Simulation summary

DFT (r2SCAN) predicts that SrNiRuGa2 (I-4m2) has a K_0 of 69 GPa.